With r2SCAN ΔSCF on r2SCAN+rVV10 geometries, we obtain for a Si atom (in Cl5Si2; bonded to 3 Cl and Si) of the adsorbed product of the step O-H* + Si2Cl6 → O-Si(SiCl3)Cl2* + HCl (SiCl3 = trichlorosilyl) on α-quartz SiO2(0001) with a geminal silanol density of 9.7 nm⁻² (surface concentration Γ = 0.70 nm⁻²) (remark: its lab check passed, but had no case like this; the product may have lower forms) a BE(Si 2p3/2) relative to E_vac of the surface prior to adsorption (single-line experimental calibration) of 108.63 eV, a Si 2p3/2 core-level shift with respect to the substrate line of -0.06 eV, an initial-state component of the Si 2p3/2 binding energy shift with respect to the substrate line of 0.63 eV and a core-hole screening contribution to the Si 2p3/2 BE shift relative to the substrate signal of -0.69 eV.
With r2SCAN ΔSCF on r2SCAN+rVV10 geometries, we obtain for a Si atom (bonded to 3 Cl and Si, and to 2 O of the surface) of intact adsorbed Si2Cl6 on clean monoclinic HfO2(001) surface (surface concentration Γ = 0.95 nm⁻²) (remark: its lab check passed, but had no case like this; the surface is metastable, as it has a lower form; at best metastable, as a reacted form is lower) a BE(Si 2p3/2) relative to E_vac of the surface prior to adsorption (single-line experimental calibration) of 107.71 eV.
Calculations on a Si atom (bonded to 2 N and 2 C) of intact adsorbed SiMe2(NMe2)2 on clean Si0.5Ge0.5(100)-p(2×2) with buckled dimers (surface concentration Γ = 0.82 nm⁻²) with PBEsol ΔSCF on r2SCAN+rVV10 geometries (remark: its lab check passed, but had no case like this; one random arrangement of the alloy; at best metastable, as a reacted form is lower) yield a BE(Si 2p3/2) relative to E_vac of the surface prior to adsorption (single-line experimental calibration) of 106.64 eV and a Si 2p3/2 core-level shift with respect to the substrate line of 2.35 eV.